Computed values

Compound & Symmetry & Functional & Bulk modulus [GPa] & observed \\
\hline
CaNpO4 & C2/m & r2SCAN+U & 135 & - \\
MgFeV$_2$O$_7$ & Cc, #9 & r2SCAN+U & 61 & - \\
Rb$_2$TiAl$_2$P$_4$ & P4$_2$/mcm, #132 & r2SCAN+rVV10 & 37 & - \\
LuBO$_3$ & P$\bar{6}$2c, #190 & r2SCAN & 112 & - \\
Hf$_4$C$_3$F$_2$ & P$\bar{3}$m1, #164 & r2SCAN+D4 & 91 & - \\
Li$_5$Ir$_4$F & R$\bar{3}$m, #166 & r2SCAN+rVV10 & 153 & - \\
CdBe$_3$Se$_4$ & Pmn2$_1$, #31 & r2SCAN+rVV10 & 73 & - \\
defect chalcopyrite CdGa2Te4 & I-4 & r2SCAN+rVV10 & 33 & - \\
Cu$_2$TiO$_4$ & I4$_1$/amd, #141 & r2SCAN+U & 105 & - \\
Li$_2$BeSnTe$_4$ & I$\bar{4}$, #82 & r2SCAN+rVV10 & 31 & - \\
SmHgW$_2$O$_8$ & P$\bar{1}$, #2 & r2SCAN+rVV10 & 53 & - \\
NiCu$_3$Ga$_4$Al$_4$ & P$\bar{4}$3m, #215 & PBEsol & 107 & - \\
HfO$_2$ & P4$_2$/nmc, #137 & PBEsol & 202 & HfO2 (PbCl2 type, Pnma): bulk modulus = 340 GPa \\
NiMoN2 & P63/mmc & r2SCAN & 285 & - \\
ZrNb$_2$SbTe$_6$ & I4/mmm, #139 & r2SCAN+rVV10 & 94 & - \\
Ga2GeTe & I-42d & r2SCAN+rVV10 & 56 & - \\